Computed values

BEEF-vdW gives orthorhombic Ta5Pt3 (Cmmm) a ΔH_f of -0.41 eV/atom.
MACE-MPA-0 (machine-learned potential) predicts that Hf2CoPdGe2 (P3m1) has a ΔH_f of -0.68 eV/atom.
DFT-PBEsol predicts that Ru2Ir2Co (Immm) has a ΔH_f of 0.04 eV/atom.
DFT-r2SCAN predicts that monoclinic Ba4ZnCdAs4 (Cm) (remark: doubtful: this method may have relaxed the cell to another structure than the given one) has a ΔH_f of -1.13 eV/atom.
DFT (LDA) gives cubic ScNiAs (F-43m) a ΔH_f of -1.10 eV/atom.
SOGGA predicts that ZnCo2Ga (Fm-3m) has a ΔH_f of -0.24 eV/atom.
LDA+SOC gives cubic Au3PS4 (P-43m) (remark: doubtful: it includes the strain energy of another functional's geometry) a ΔH_f of 0.03 eV/atom.
DFT-HSE06 gives hexagonal CdHfZn4 (P6/mmm) (remark: doubtful: it includes the strain energy of another functional's geometry) a ΔH_f of -0.14 eV/atom.
PET-MAD-S 1.6 (machine-learned potential) gives monoclinic Ag2LuGaSe2Te2 (C2) a ΔH_f of -0.69 eV/atom.
DFT-PBEsol predicts that rhombohedral KMg4Bi3 (R-3m) has a ΔH_f of -0.33 eV/atom.
WC gives trigonal SrLa (P-3m1) (remark: doubtful: it includes the strain energy of another functional's geometry) a ΔH_f of 0.11 eV/atom.
WC gives tetragonal ordered Sr0.8Ba0.2S (I4/mmm) a ΔH_f of -2.35 eV/atom.
DFT-PBEsol predicts that orthorhombic ZrSnO4 (Cmmm) has a ΔH_f of -2.63 eV/atom.
DFT-PBEsol gives orthorhombic RaMg2S2O (Immm) a ΔH_f of -1.85 eV/atom.
DFT-PBEsol predicts that tetragonal CdAl2Te4 (P-42m) has a ΔH_f of -0.39 eV/atom.
DFT-PBEsol predicts that trigonal Lu2In3Ga3N8 (P3m1) has a ΔH_f of -0.55 eV/atom.